First-principles data

Hf9Ta2NbO3 (P-3m1), -2.25% uniaxial strain along [0001], other dimensions held
functional: PBEsol+DMFT
computed E_gap: 0.00 eV

CuHfIn (P-62m), under biaxial strain of +0.5% in the (0001) plane
functional: r²SCAN
computed E_gap: 0.00 eV

Pd3S3Se2Te (P3m1)
functional: HSE06+D3(BJ)
computed E_gap: 0.00 eV

Pb3SSe2 (P-3m1), under biaxial strain of -0.75% in the (0001) plane
functional: LDA
computed E_gap: 0.17 eV